Simulation summary

gaseous Sn(MeCp)2, name: bis(methylcyclopentadienyl)tin / ωB97M-V//ωB97X-D3(BJ) (remark: not checked against measurements) / vertical ionization potential 7.68 eV / adiabatic IE with rearrangement upon ionization 6.92 eV / EA (adiabatic, to the rearranged anion) 0.31 eV / E(neutral) − E(anion) at the rearranged anion geometry 1.51 eV
CoCp2 adsorbed on bare Ni(111), molecularly adsorbed at 1.20 per nm² / r2SCAN+rVV10 (remark: partly dissociated, with a bond stretched by over 18%) / energy cost of deforming the surface to its adsorbed geometry 0.27 eV / E_def(adsorbate) 4.20 eV / interaction energy of adsorbate and substrate frozen in their adsorbed geometries -6.69 eV / change in nonlocal dispersion energy on adsorption -1.02 eV